Calculated properties

crystal  symmetry  case  functional  remark  result
Ga4Se3S  Cm  -  r2SCAN+D3(BJ)  -  hole conductivity effective mass (directional harmonic mean) 0.369 mₑ
Bi₂SSb₂SeTe₄  Cm, monoclinic  -  PBE+D3(BJ)  -  hole conductivity effective mass (directional harmonic mean) 0.099 mₑ
mercury magnesium zinc selenide (Hg₂MgZn₃Se₆)  P1, triclinic  -  PBEsol  -  hole conductivity effective mass (directional harmonic mean) 0.146 mₑ; mixing energy relative to HgZn₂Se₃ and HgMg₂Se₃ in the Imm2 structure 4.241 meV per atom
InAlSe3  R3c  -  PBE  doubtful: the gap is so narrow that the bands may be inverted  hole conductivity effective mass (directional harmonic mean) 0.510 mₑ
Al₂BiO₇Rb₂Sb  P3m1, trigonal  -  LDA  -  hole conductivity effective mass (directional harmonic mean) 1.706 mₑ
Si3H  P-3m1  -  LDA  -  hole conductivity effective mass (directional harmonic mean) 0.302 mₑ
Cs2PtClF5  I4mm  -  PBEsol  -  hole conductivity effective mass (directional harmonic mean) 3.515 mₑ; arithmetic mean of the Voigt and Reuss shear moduli 7.09 GPa; VRH-averaged elastic modulus E 18.15 GPa; max. Γ phonon freq. (computed cell) 560.6 cm-1; Poisson's ratio (Hill) 0.280; isotropic aggregate VP 2.156 km s⁻¹
Ga₄S₅Se  P1, triclinic  -  PBE+D4  -  hole conductivity effective mass (directional harmonic mean) 0.532 mₑ
Hf₂SSe₃  Cm, monoclinic  -  PBE+D3(BJ)  -  hole conductivity effective mass (directional harmonic mean) 0.319 mₑ; mixing energy relative to HfS₂ and HfSe₂ in the P3̄m1 structure 1.385 meV per atom
MoSSe₃W  Cm, monoclinic  -  PBE+D3(BJ)  -  hole conductivity effective mass (directional harmonic mean) 0.893 mₑ
B₃LiMg₄N₆  Im3̄m, cubic  -  r2SCAN  -  hole conductivity effective mass (directional harmonic mean) 1.114 mₑ; max. Γ phonon freq. (computed cell) 1902 cm-1
monoclinic gallium monotelluride  -  freestanding sheet, 2-layer slab  PBE+D3(BJ)  -  hole conductivity effective mass (directional harmonic mean) 4.010 mₑ
scandium indium nitride (ScInN₂)  P2/m, monoclinic  -  r2SCAN  -  hole conductivity effective mass (directional harmonic mean) 0.620 mₑ
spinel ZnIn2O4  Fd-3m  -  PBE  doubtful  hole conductivity effective mass (directional harmonic mean) 1.671 mₑ
magnesium zinc cadmium oxide (Mg₂Zn₃Cd₃O₈)  Pm, monoclinic  -  r2SCAN  -  hole conductivity effective mass (directional harmonic mean) 0.597 mₑ; mixing energy relative to MgZn₃O₄ and MgCd₃O₄ in the Pm structure 18.07 meV per atom
aluminum indium gallium oxide (AlIn₃Ga₄O₁₂)  P3̄m1, trigonal  -  PBE  doubtful  hole conductivity effective mass (directional harmonic mean) 1.775 mₑ